Simulation summary

[r²SCANh] Ba8Nb4O24Ti3 (No. 156) (remark: without LO-TO splitting): highest Γ-point phonon frequency = 877 cm-1
[r²SCAN, from the optical spectrum] AsScTi (No. 139): free-carrier plasma frequency ω_p = 2.05 eV
[HSE06] F4Ga2MnO2 (No. 136): calculated minimum vertical gap between the valence and conduction bands = 3.40 eV
[HSE06] In2Mg3Se6 (No. 12): calculated band gap = 1.31 eV
[r2SCAN] Bi24O33(AsO4)2 (P222): bulk modulus B = 56 GPa
[Boltzmann equation in r²SCAN, with S's mass set to 79] Mg2S3Zn (No. 9), temperature: 300, mass of: S, mass: 79.0: average lattice thermal conductivity at room temperature (BTE, r2SCAN) with the atomic mass of one element changed = 16.94 W/m·K, r2SCAN Boltzmann-transport lattice thermal conductivity κ_l along the best-conducting direction at room temperature after mass substitution on one element = 17.93 W/m·K, smallest principal component of the lattice thermal conductivity tensor at room temperature from the Boltzmann transport equation with r²SCAN and a modified mass for one element = 15.96 W/m·K, ratio of κ_ph along the most conductive direction to that along the least conductive at room temperature with one element assigned a different mass (Boltzmann transport, r²SCAN meta-GGA) = 1.12, isotopically pure average lattice thermal conductivity at room temperature (r2SCAN, BTE, one element's mass changed) = 17.55 W/m·K, mean phonon Γ/ω at room temperature (r2SCAN BTE, atomic mass of one species altered) = 0.70 %
[HSE06 with independent particles] F8Fe3Li2 (No. 2): Abbe number from the HSE06 band structure = 70.1, ion-clamped IPA dielectric constant computed on HSE06 bands = 2.16, optical absorption coefficient at 193 nm (HSE06 bands) = 1.68 per μm
[HSE06] CdCu2GeS3Se (No. 8): calculated minimum vertical gap between the valence and conduction bands = 1.46 eV, crystallographic density D_x = 4.84 g cm⁻³, energy relative to competing phases = 4 meV atom⁻¹
[r2SCAN] Cu4InMn(21-30) surface (No. 186): E_vac − E_F = 4.29 eV
[r²SCAN+D4] GeN2Y3 (No. 194): mean atomic volume = 17.5 Å3/atom
[HSE06] Li2MgSi (No. 215): calculated band gap = 0.49 eV
[G₀W₀@r²SCAN] Ca4Cu3Ga (No. 25): excited-electron lifetime at 2 eV from one-shot GW = 3.9 fs, electron IMFP at 2 eV (G0W0) = 1.6 nm, electron IMFP at 5 eV (G0W0) = 0.29 nm, G0W0 hole lifetime at 2 eV = 5.5 fs, inelastic mean free path (IMFP) of 2 eV holes from G₀W₀ = 1.5 nm
[HSE06] Cs2Cu2Sb2Se5 (No. 2): calculated band gap = 1.63 eV
[HSE06] CuGaGeS4 (No. 82): HSE06 Fermi surface complexity factor for electrons = 1.1, m_e* (HSE06, lightest direction) = 0.25 m_e, largest principal electron effective mass (HSE06) = 0.31 m_e, HSE06 minimum direct CB1–CB2 splitting near the CBM = 0.90 eV, assured electron complexity factor (HSE06) = 0.9, assured HSE06 electron DOS effective mass = 0.25 m_e
[r2SCAN] AlSiP3 (Pnma): E_f = -0.38 eV per atom
[PBE0] Li2O3Si (No. 36): ε(0) = 6.2 [experiment: static permittivity = 6.7 (1 kHz to 10 MHz)]